Computed values

formula & symmetry & system & theory & result \\
\hline
cubic SeTcTe(311) slab & F$\bar{4}$3m & - & r2SCAN+rVV10 & surface energy 0.86 J/m² \\
tetragonal AgLaMn$_2$O$_9$Sr$_3$ & I4mm & - & r2SCAN+U & magnetic moment 0.00 μB per atom \\
orthorhombic BaIn$_2$O$_4$ & Pna2$_1$ & - & r2SCANh & static dielectric constant 12.0 \\
Cu2VTe2 & I-42d & - & HSE06+D3 & calculated band gap 1.17 eV \\
Li6SrBi2Te & R3m & temperature: 600, bands: hse06, carriers: electrons, doping: 19 & strained cells' levels (r2SCAN, without spin-orbit coupling) & electrons' deformation potential 1.6 eV \\
trigonal CuPSZr & P3m1 & - & HSE06, on the structure from r2SCAN & electronic permittivity in HSE06 14.41 \\
orthorhombic OsReRu(100) slab & Ama2 & - & DFT-r2SCAN & surface energy 3.00 J/m² \\
cubic Cu$_3$S$_4$Zn & P$\bar{4}$3m & - & isotropic Eliashberg theory in r2SCAN & superconducting temperature by isotropic Eliashberg theory 1.0 K \\